At the ωB97M-V//r2SCAN+rVV10 level, the reaction O-H* + HfCl4 → O-HfCl3* + HCl at a full inhibitor layer of acetic acid (bound by AcOH + OH* → C2H3O2* + H2O; 3.4 per nm²) on amorphous SiO2 with 4.1 OH per 100 Å² of surface (1.45 nm² cell) (remark: not checked against measurements; one patch of a glass that a learned potential made; the slab has a lower form) shows a transition-state energy (relative to the separated reactants) of -0.24 eV, an activation barrier (from the adsorbed state) of 1.21 eV, a shift of the transition-state energy by the inhibitor (inhibited less uninhibited surface, each at its best site) of 0.47 eV and a reaction energy (from the separated reactants to the separated products) of -0.39 eV.

According to optB88-vdW//r2SCAN+rVV10, the reaction Mo(NtBu)2(NMe2)2 → Mo(NtBu)(NMe2)2* + NtBu* (Mo(NtBu)2(NMe2)2 = bis(tert-butylimido)bis(dimethylamido)molybdenum) at a full inhibitor layer of bis(dimethylamino)dimethylsilane (bound by SiMe2(NMe2)2 → SiC4H12N* + C2H6N*; 1.3 per nm²) on bare W(110) (1.48 nm² cell) (remark: not checked against measurements; from a constrained structure, not a true saddle; the inhibitors move aside, over an unknown barrier) has a transition-state energy (relative to the separated reactants) of 4.54 eV, an activation barrier (from the adsorbed state) of 5.52 eV and a shift of the transition-state energy by the inhibitor (inhibited less uninhibited surface, each at its best site) of 9.03 eV.

According to r2SCAN on r2SCAN+rVV10 geometries, the reaction Si-O + HF → Si-F + H-O of one molecule with one Si-O bond in porous organosilica glass (SiCOH) with Me/Si = 2/3 (simulation cell: Si27C18O45H54) (at one 1.62 Å bond picked as typical, with the attacked Si bonded to 3 O and 1 C, and the leaving O to 2 Si at an angle of 139° to the bond) (remark: barely checked against measurements; the glass is a bond-switching model; probably about 0.2 eV too low, to judge by coupled cluster on molecules; the highest of 2 saddles) has a transition-state energy (relative to the free gas and the empty glass) of 1.03 eV and an activation barrier (from the molecule's lowest state beside the bond) of 1.44 eV.

At the optB88-vdW//r2SCAN+rVV10 level, the reaction N-H* + MoCl5 → N-MoCl4* + HCl at a full inhibitor layer of pinacolborane (bound by HBpin + H* → BC6H12O2* + H2; 1.7 per nm²), less one molecule per cell, on a-Si3N4 with 4.3 NH2/nm² and 4.3 NH/nm² (1.16 nm² cell) (remark: not checked against measurements; its edge-sharing tetrahedra may be unusually reactive; one patch of a glass that a learned potential made; the slab has a lower form) shows a transition-state energy (relative to the separated reactants) of -1.17 eV, an activation barrier (from the adsorbed state) of 0.59 eV, a shift of the transition-state energy by the inhibitor (inhibited less uninhibited surface, each at its best site) of -0.15 eV, a reaction energy (from the separated reactants to the adsorbed products) of -1.28 eV and a reaction energy (from the separated reactants to the separated products) of -0.89 eV.

At the r2SCAN+rVV10 level, the reaction [C3H6Cl2Si]H* + RuO4 → [C3H6Cl2Si]ORuO2(OH)* at a full inhibitor layer of trichloro(propyl)silane (bound by Si(nPr)Cl3 → SiC3H7Cl2* + Cl*; 2.0 per nm²) on bare Cu(111) (1.48 nm² cell) (remark: not checked against measurements; an unconfirmed saddle) shows a transition-state energy (relative to the separated reactants) of 0.49 eV and an activation barrier (from the adsorbed state) of 1.18 eV.

According to r2SCAN+rVV10, the reaction O-H* + Ru(EtCp)2 → O-Ru(EtCp)* + EtCpH (Ru(EtCp)2 = bis(ethylcyclopentadienyl)ruthenium) at a full inhibitor layer of pyridine (bound by pyridine + H* → C5H6N*; 1.4 per nm²) on amorphous TiO2 with 4.1 OH per 100 Å² of surface (1.46 nm² cell) (remark: not checked against measurements; one patch of a glass that a learned potential made; the reference layer relaxed to a lower form) has a transition-state energy (relative to the separated reactants) of 1.32 eV, an activation barrier (from the adsorbed state) of 2.30 eV, a shift of the transition-state energy by the inhibitor (inhibited less uninhibited surface, each at its best site) of 0.92 eV, a reaction energy (from the separated reactants to the adsorbed products) of 0.58 eV and a reaction energy (from the separated reactants to the separated products) of 1.49 eV.

According to ωB97M-V//r2SCAN+rVV10, the reaction [C5HF6O2]* + MoO2Cl2 → Cl* + [C5HF6O2]MoO2Cl at a full inhibitor layer of hexafluoroacetylacetone (enol) (bound by Hhfac + OH* → C5HO2F6* + H2O; 2.7 per nm²), less one molecule per cell, on amorphous Al2O3 with 7.2 OH per 100 Å² of surface (1.11 nm² cell) (remark: not checked against measurements; from a constrained structure, not a true saddle; one patch of a glass that a learned potential made; the constraint may raise the top; the products lie above the transition state; the slab has a lower form) has a transition-state energy (relative to the separated reactants) of 0.42 eV.

According to rev-vdW-DF2//r2SCAN+rVV10, the reaction Ru(PhEt)(Et-chd) → Ru(PhEt)* + Et-chd* (Ru(PhEt)(Et-chd) = (1-ethyl-1,4-cyclohexadiene)(ethylbenzene)ruthenium) at a full inhibitor layer of butylphosphonic acid (bound by BuPO3H2 → PC4H10O3* + ½ H2; 5.7 per nm²), less one molecule per cell, on bare (0001) face of ruthenium (1.57 nm² cell) (remark: not checked against measurements; from a constrained structure, not a true saddle; its electronic state is in doubt; the inhibitors move aside, over an unknown barrier; the reference layer relaxed to a lower form) has a transition-state energy (relative to the separated reactants) of 7.43 eV, an activation barrier (from the adsorbed state) of 8.09 eV and a shift of the transition-state energy by the inhibitor (inhibited less uninhibited surface, each at its best site) of 9.09 eV.